Simulation summary

Within r2SCAN + Landauer transport, H at the (20-21)[1-210] symmetric tilt boundary in hexagonal close-packed Ru (interstitial solute, areal density 1.39 nm⁻²) (remark: this method missed its lab check on pure metals' clean boundaries; may not be converged) is found to have a solute-induced increase in specific grain boundary resistance of 0.008 fΩ m², a specific resistance of 0.475 fΩ m², a mean electron reflection probability of 41.6 % and a G/A (Landauer) of 0.8767 ×10¹⁵ S/m². Within PBEsol + Landauer transport, Ag at the Σ3 (111)[1-10] symmetric tilt grain boundary in bcc Mo (substituting for Mo, 5.82 solute atoms per nm²) (remark: the same calculation in r2SCAN missed its lab check on pure metals' clean boundaries; may not be converged) is found to have a solute-induced increase in specific grain boundary resistance of 0.541 fΩ m², a specific resistance of 1.31 fΩ m², a mean electron reflection probability of 62.2 % and a G/A (Landauer) of 0.4733 ×10¹⁵ S/m². C at the Σ = 9 (114)[1-10] symmetric tilt grain boundary in fcc Cu (interstitial solute, areal density 3.69 nm⁻²) was studied in LAK + Landauer transport (remark: the same calculation in r2SCAN missed its lab check on pure metals' clean boundaries; a lower structure may exist; the solute changed the boundary's structure; may not be converged), where its solute-induced increase in specific grain boundary resistance equals 0.293 fΩ m², its specific resistance equals 0.415 fΩ m², its mean electron reflection probability equals 31.9 % and its G/A (Landauer) equals 0.7691 ×10¹⁵ S/m².